Within r²SCAN+rVV10, the etch step F(g) → F (on the site's own Si), with none of the surface's bonds parted (the first reaction of F• near the Si-Si back bond of (*Si)3SiCl) on Si(111) with one Cl on each top Si atom (1.15 nm² cell) (remark: its electronic state is in doubt) is found to have a ZPE correction to the reaction energy (separated reactants → product) of 0.05 eV.